## barium niobium oxide BaNbO3 (P63/mmc, #194)
DFT-r2SCAN results
net magnetic moment μ: 0.00 μ_B/atom

## NbCu2Au15In2 (C2/m)
DFT-HSE06 results
net magnetic moment μ: 0.00 μ_B/atom

## ramsdellite TiO2 (Pnma, #62)
revTPSS results
volumetric mass density: 3.84 g/cm3
measured: density = 3.87 g/cm³ (TiO2-R (ramsdellite))

## Mo3Co2Si3 (Pm)
DFT-r2SCAN results
formation energy E_f of the most favorable swap defect between two different elements: -0.39 eV

## Ti3Hf7Sc6AsTe31 (P3m1, #156), (0001) surface plane
DFT-r2SCAN results
surface energy per unit area: 0.07 J m⁻²

## lutetium scandium carbide Lu2Sc2C3 (I213, #199)
r²SCAN+rVV10 results
formation enthalpy: -0.59 eV per atom

## zinc palladium hafnium oxide Zn16PdHf15O48 (R3, #146)
DFT-HSE06 results
calculated SOC-corrected band gap: 3.78 eV
volumetric mass density: 8.29 g/cm3
energy relative to competing phases: 79 meV atom⁻¹

## Nd2Ni2Al intermetallic (Immm, #71)
DFT-r2SCAN results
G: 29 GPa
elastic modulus (E): 77 GPa

## Sc3Ir2Si3 (Cmcm)
DFT-r2SCAN results
G: 85 GPa
elastic modulus (E): 215 GPa

## Rb2PtI6 (Fm-3m)
DFT-r2SCAN results
volumetric mass density: 5.09 g/cm3
energy relative to competing phases: -48 meV atom⁻¹
crystal binding energy relative to isolated atoms: 2.56 eV per atom

## cadmium platinum sulfide CdPt4S5 (I-4m2, #119)
the study of doping limits (r²SCAN+rVV10, against HSE06's band edges) results
E_pin(p-type) − E_VBM: 0.27 eV
n-type Fermi-level pinning position below the conduction band edge: 0.79 eV

## Ti3Mo2Tc2 intermetallic (I4/mmm, #139)
DFT-r2SCAN results
average vacancy-set energy: 2.51 eV